First-principles data

[scalar-relativistic r2SCAN] free pair of neutral iron and krypton atoms, lowest electronic state found: highest occupied molecular orbital energy at a separation of 1.2 Å = -3.94 eV, highest occupied molecular orbital energy at a separation of 1.3 Å = -4.00 eV, highest occupied molecular orbital energy at a separation of 1.4 Å = -3.68 eV, highest occupied molecular orbital energy at a separation of 1.5 Å = -3.43 eV, highest occupied molecular orbital energy at a separation of 1.6 Å = -3.24 eV, highest occupied molecular orbital energy at a separation of 1.8 Å = -3.56 eV
[scalar-relativistic r2SCAN] free pair of neutral zinc and barium atoms, lowest electronic state found: highest occupied molecular orbital energy at a separation of 0.7 Å = -3.02 eV, highest occupied molecular orbital energy at a separation of 0.8 Å = -3.17 eV, highest occupied molecular orbital energy at a separation of 0.9 Å = -3.20 eV, highest occupied molecular orbital energy at a separation of 1 Å = -3.32 eV, highest occupied molecular orbital energy at a separation of 1.1 Å = -3.42 eV, highest occupied molecular orbital energy at a separation of 1.2 Å = -3.47 eV
[scalar-relativistic r2SCAN] free pair of neutral silicon and barium atoms, lowest electronic state found: highest occupied molecular orbital energy at a separation of 2 Å = -3.33 eV, highest occupied molecular orbital energy at a separation of 2.2 Å = -3.11 eV, highest occupied molecular orbital energy at a separation of 2.4 Å = -2.96 eV
[scalar-relativistic r2SCAN] free pair of neutral sodium and iodine atoms, lowest electronic state found: highest occupied molecular orbital energy at a separation of 1.1 Å = -5.06 eV, highest occupied molecular orbital energy at a separation of 1.2 Å = -5.00 eV, highest occupied molecular orbital energy at a separation of 1.3 Å = -4.96 eV, highest occupied molecular orbital energy at a separation of 1.4 Å = -4.96 eV, highest occupied molecular orbital energy at a separation of 1.5 Å = -5.00 eV, highest occupied molecular orbital energy at a separation of 1.6 Å = -5.10 eV
[scalar-relativistic r2SCAN] free pair of neutral argon atoms, lowest electronic state found: highest occupied molecular orbital energy at a separation of 1.6 Å = -3.06 eV, highest occupied molecular orbital energy at a separation of 1.8 Å = -4.92 eV, highest occupied molecular orbital energy at a separation of 2 Å = -6.58 eV, highest occupied molecular orbital energy at a separation of 2.2 Å = -7.83 eV, highest occupied molecular orbital energy at a separation of 2.4 Å = -8.71 eV, highest occupied molecular orbital energy at a separation of 2.6 Å = -9.33 eV
[scalar-relativistic r2SCAN] free pair of neutral cesium and hafnium atoms, lowest electronic state found: highest occupied molecular orbital energy at a separation of 0.4 Å = -4.16 eV, highest occupied molecular orbital energy at a separation of 0.45 Å = -4.47 eV, highest occupied molecular orbital energy at a separation of 0.5 Å = -4.89 eV, highest occupied molecular orbital energy at a separation of 0.6 Å = -4.39 eV, highest occupied molecular orbital energy at a separation of 0.7 Å = -2.03 eV, highest occupied molecular orbital energy at a separation of 0.8 Å = -2.90 eV
[scalar-relativistic r2SCAN] an isolated pair of neutral Al and Tl atoms, lowest electronic state found: highest occupied molecular orbital energy at a separation of 0.25 Å = -4.58 eV, highest occupied molecular orbital energy at a separation of 0.3 Å = -3.78 eV, highest occupied molecular orbital energy at a separation of 0.35 Å = -6.70 eV, highest occupied molecular orbital energy at a separation of 0.4 Å = -7.17 eV, highest occupied molecular orbital energy at a separation of 0.45 Å = -7.82 eV, highest occupied molecular orbital energy at a separation of 0.5 Å = -7.23 eV
[scalar-relativistic r2SCAN] free pair of neutral tin and platinum atoms, lowest electronic state found: highest occupied molecular orbital energy at a separation of 1.5 Å = -4.42 eV, highest occupied molecular orbital energy at a separation of 1.6 Å = -4.81 eV, highest occupied molecular orbital energy at a separation of 1.8 Å = -5.24 eV, highest occupied molecular orbital energy at a separation of 2 Å = -5.37 eV, highest occupied molecular orbital energy at a separation of 2.2 Å = -5.29 eV
[scalar-relativistic r2SCAN] an isolated pair of neutral Be and Ag atoms, lowest electronic state found: highest occupied molecular orbital energy at a separation of 0.4 Å = -3.94 eV, highest occupied molecular orbital energy at a separation of 0.45 Å = -4.04 eV, highest occupied molecular orbital energy at a separation of 0.5 Å = -4.12 eV, highest occupied molecular orbital energy at a separation of 0.6 Å = -4.20 eV, highest occupied molecular orbital energy at a separation of 0.7 Å = -4.11 eV, highest occupied molecular orbital energy at a separation of 0.8 Å = -3.76 eV
[scalar-relativistic r2SCAN] free pair of neutral vanadium and gallium atoms, lowest electronic state found: highest occupied molecular orbital energy at a separation of 1.2 Å = -3.82 eV, highest occupied molecular orbital energy at a separation of 1.3 Å = -3.44 eV, highest occupied molecular orbital energy at a separation of 1.4 Å = -3.94 eV, highest occupied molecular orbital energy at a separation of 1.5 Å = -3.94 eV, highest occupied molecular orbital energy at a separation of 1.6 Å = -3.97 eV, highest occupied molecular orbital energy at a separation of 1.8 Å = -3.73 eV
[scalar-relativistic r2SCAN] free pair of neutral hydrogen and magnesium atoms, lowest electronic state found: highest occupied molecular orbital energy at a separation of 0.05 Å = -3.53 eV, highest occupied molecular orbital energy at a separation of 0.07 Å = -3.61 eV, highest occupied molecular orbital energy at a separation of 0.1 Å = -3.69 eV, highest occupied molecular orbital energy at a separation of 0.125 Å = -3.71 eV, highest occupied molecular orbital energy at a separation of 0.15 Å = -3.69 eV, highest occupied molecular orbital energy at a separation of 0.2 Å = -3.63 eV
[scalar-relativistic r2SCAN] free pair of neutral nickel atoms, lowest electronic state found: highest occupied molecular orbital energy at a separation of 0.6 Å = -5.43 eV, highest occupied molecular orbital energy at a separation of 0.7 Å = -5.50 eV, highest occupied molecular orbital energy at a separation of 0.8 Å = -4.51 eV, highest occupied molecular orbital energy at a separation of 0.9 Å = -5.06 eV, highest occupied molecular orbital energy at a separation of 1 Å = -4.79 eV, highest occupied molecular orbital energy at a separation of 1.1 Å = -4.05 eV